First-principles data

hydroxylated monoclinic HfO2(-111), with 2.3 terminal OH and 2.3 bridging OH per nm², MoCl5 adsorbed, 1.31 nm² cell, gas at 10 Pa
functional: transition-state theory on ωB97M-V//r2SCAN+rVV10
remark: not checked against measurements; includes a rearrangement of the surface
log10 θeq of the intact molecule at 250 °C, neglecting reactions: 0.0

native cobalt oxide, modelled as wurtzite CoO(0001) with 5.7 bridging OH/nm², HfCl4 adsorbed on a full inhibitor layer of butanethiol (bound by BuSH + OH* → C4H9S* + H2O; 5.7 per nm²), less one molecule per cell,, surface cell area 1.40 nm², p = 10 Pa
functional: transition-state theory on optB88-vdW//r2SCAN+rVV10
remark: not checked against measurements; this method nearly closes the oxide's gap; with estimated vibrations
log10 θeq of the intact molecule at 250 °C, neglecting reactions: -5.7

clean (110) facet of W, MoOF4 adsorbed on a full inhibitor layer of butanethiol (bound by BuSH → C4H9S* + ½ H2; 6.1 per nm²), surface cell area 1.48 nm², p = 10 Pa
functional: transition-state theory on rev-vdW-DF2//r2SCAN+rVV10
remark: not checked against measurements; the adsorbed precursor is ionized, so this holds only at about one per cell; with estimated vibrations
log10 θeq of the intact molecule at 400 °C, neglecting reactions: -5.0

clean (111) facet of Rh, MoO2Cl2 adsorbed on a full inhibitor layer of aniline (bound by aniline → C6H6N* + ½ H2; 3.0 per nm²), less one molecule per cell,, surface cell area 0.99 nm², p = 10 Pa
functional: transition-state theory on optB88-vdW//r2SCAN+rVV10
remark: not checked against measurements; its electronic state is in doubt; r2SCAN+rVV10's magnetism here may be an artefact; with estimated vibrations
log10 θeq of the intact molecule at 400 °C, neglecting reactions: 0.0

clean (0001) facet of Ru, tricarbonyl(trimethylenemethane)ruthenium adsorbed on a full inhibitor layer of phenol (bound by phenol → C6H5O* + ½ H2; 2.5 per nm²), less one molecule per cell,, surface cell area 1.57 nm², p = 10 Pa
functional: transition-state theory on r2SCAN+rVV10
remark: not checked against measurements; with estimated vibrations
log10 θeq of the intact molecule at 250 °C, neglecting reactions: 0.0

Si(100)-(2×1), with one H on each dimer atom, carrying the product of Si-H* + MoCp2H2 → Si-MoH2(C5H5)* + CpH, H2 adsorbed, 1.18 nm² cell, gas at 10 Pa
functional: transition-state theory on HSE06-D3(BJ)//r2SCAN+rVV10
remark: not checked against measurements; the precursor's own reaction is doubtful
log10 θeq of the intact molecule at 250 °C, neglecting reactions: -6.3

disordered RuO2 layer on Ru(0001), with 3.8 OH per nm² (a model of ruthenium's native oxide), bis(ethylcyclopentadienyl)ruthenium adsorbed on a full inhibitor layer of acetylacetone (enol) (bound by Hacac + OH* → C5H7O2* + H2O; 2.5 per nm²), less one molecule per cell,, surface cell area 1.57 nm², p = 10 Pa
functional: transition-state theory on optB88-vdW//r2SCAN+rVV10
remark: not checked against measurements; its electronic state is in doubt; one patch of a glass that a learned potential made; with estimated vibrations
log10 θeq of the intact molecule at 250 °C, neglecting reactions: -0.5

clean TiN (100) facet, tris(methylcyclopentadienyl)yttrium adsorbed on a full inhibitor layer of butanethiol (bound by BuSH → C4H9S* + ½ H2; 5.6 per nm²), less one molecule per cell,, surface cell area 1.78 nm², p = 10 Pa
functional: transition-state theory on rev-vdW-DF2//r2SCAN+rVV10
remark: not checked against measurements; its electronic state is in doubt; the reference layer relaxed to a lower form; with estimated vibrations
log10 θeq of the intact molecule at 250 °C, neglecting reactions: -9.7

amorphous SiO2 with 4.1×10¹⁴ OH/cm², Mo(CO)6 adsorbed on a full inhibitor layer of octylphosphonic acid (bound by OctPO3H2 + OH* → PC8H18O3* + H2O; 4.1 per nm²), less one molecule per cell,, surface cell area 1.45 nm², p = 10 Pa
functional: transition-state theory on r2SCAN+rVV10
remark: not checked against measurements; one patch of a glass that a learned potential made; the reference layer relaxed to a lower form; the slab has a lower form; with estimated vibrations
log10 θeq of the intact molecule at 250 °C, neglecting reactions: -8.7

clean (111) facet of Cu, (cyclopentadienyl)tris(dimethylamido)hafnium adsorbed on a full inhibitor layer of thiophene (bound by thiophene → C4H3S* + ½ H2; 4.7 per nm²), surface cell area 1.48 nm², p = 10 Pa
functional: transition-state theory on rev-vdW-DF2//r2SCAN+rVV10
remark: not checked against measurements; with estimated vibrations
log10 θeq of the intact molecule at 250 °C, neglecting reactions: -10.8

rutile SnO2(110) with 4.7 nm⁻² terminal OH and 4.7 nm⁻² bridging OH, MoO2Cl2 adsorbed, surface cell area 1.29 nm², p = 10 Pa
functional: transition-state theory on optB88-vdW//r2SCAN+rVV10
remark: not checked against measurements; sensitive to the slab's thickness
log10 θeq of the intact molecule at 250 °C, neglecting reactions: -6.0

clean (110) facet of Mo, MoOF4 adsorbed on a full inhibitor layer of acetic acid (bound by AcOH → C2H3O* + O* + ½ H2; 3.9 per nm²), surface cell area 1.54 nm², p = 10 Pa
functional: transition-state theory on rev-vdW-DF2//r2SCAN+rVV10
remark: not checked against measurements; with estimated vibrations
log10 θeq of the intact molecule at 400 °C, neglecting reactions: -3.7

amorphous TiO2 at an OH density of 4.1 per nm² on which Mo(cht)(CO)3 has bound as O-Mo(CO)3(cht·H)* by taking H from a surface O-H*, H2 adsorbed, surface cell area 1.46 nm², p = 10 Pa
functional: transition-state theory on rev-vdW-DF2//r2SCAN+rVV10
remark: not checked against measurements; one patch of a glass that a learned potential made
log10 θeq of the intact molecule at 250 °C, neglecting reactions: -9.0

amorphous MoO3 with 4.1 OH per nm² (a model of molybdenum's native oxide), H2O adsorbed on a full inhibitor layer of butylphosphonic acid (bound by BuPO3H2 + OH* → PC4H10O3* + H2O; 3.4 per nm²), 1.46 nm² cell, gas at 10 Pa
functional: transition-state theory on HSE06-D3(BJ)//r2SCAN+rVV10
remark: r2SCAN+rVV10 missed its lab check on layers' densities and losses; one patch of a glass that a learned potential made
log10 θeq of the intact molecule at 250 °C, neglecting reactions: -7.7

amorphous WO3, OH coverage 4.1 nm⁻² (native WOx model), bis(ethylbenzene)molybdenum adsorbed, surface cell area 1.46 nm², p = 10 Pa
functional: transition-state theory on rev-vdW-DF2//r2SCAN+rVV10
remark: not checked against measurements; an electron probably moves on adsorption; one patch of a glass that a learned potential made; the adsorbed molecule is an ion
log10 θeq of the intact molecule at 250 °C, neglecting reactions: -1.5

clean (111) facet of Pt, HfCl4 adsorbed on a full inhibitor layer of trimethoxy(propyl)silane (bound by Si(nPr)(OMe)3 → SiC6H15O3* + ½ H2; 1.8 per nm²), surface cell area 1.67 nm², p = 10 Pa
functional: transition-state theory on r2SCAN+rVV10
remark: not checked against measurements; with estimated vibrations
log10 θeq of the intact molecule at 250 °C, neglecting reactions: -0.5

bare TiSi2(001) in the C54 phase, H2 adsorbed on a full inhibitor layer of 3-hexyne (bound by hexyne → C6H9* + H*; 2.6 per nm²), surface cell area 1.57 nm², p = 10 Pa
functional: transition-state theory on optB88-vdW//r2SCAN+rVV10
remark: r2SCAN+rVV10 missed its lab check on layers' densities and losses; the slab has a lower form
log10 θeq of the intact molecule at 250 °C, neglecting reactions: -10.3

amorphous Si3N4 with surface densities of 4.3 NH2 and 4.3 NH per nm², tetrakis(dimethylamido)hafnium adsorbed on a full inhibitor layer of pinacolborane (bound by HBpin + H* → BC6H12O2* + H2; 1.7 per nm²), surface cell area 1.16 nm², p = 10 Pa
functional: transition-state theory on r2SCAN+rVV10
remark: not checked against measurements; one patch of a glass that a learned potential made; the slab has a lower form; with estimated vibrations
log10 θeq of the intact molecule at 250 °C, neglecting reactions: -7.8

clean NiAl (110) facet, tricarbonyl(2,3-dimethylbutadiene)ruthenium adsorbed, surface cell area 0.92 nm², p = 10 Pa
functional: transition-state theory on optB88-vdW//r2SCAN+rVV10
remark: not checked against measurements; the adsorbed molecule has a nearly broken bond
log10 θeq of the intact molecule at 250 °C, neglecting reactions: -5.0

amorphous Al2O3 with 7.2 OH per nm², MoCl5 adsorbed on a full inhibitor layer of phenylphosphonic acid (bound by PhPO3H2 + OH* → PC6H6O3* + H2O; 3.6 per nm²), less one molecule per cell,, 1.11 nm² cell, gas at 10 Pa
functional: transition-state theory on rev-vdW-DF2//r2SCAN+rVV10
remark: not checked against measurements; one patch of a glass that a learned potential made; the reference layer relaxed to a lower form; the slab has a lower form; with estimated vibrations
log10 θeq of the intact molecule at 400 °C, neglecting reactions: -8.8

clean (111) facet of Ir, tetrakis(dimethylamido)hafnium adsorbed on a full inhibitor layer of (dimethylamino)trimethylsilane (bound by SiMe3(NMe2) → SiC5H14N* + ½ H2; 1.9 per nm²), less one molecule per cell,, surface cell area 1.59 nm², p = 10 Pa
functional: transition-state theory on optB88-vdW//r2SCAN+rVV10
remark: not checked against measurements; with estimated vibrations
log10 θeq of the intact molecule at 250 °C, neglecting reactions: 0.0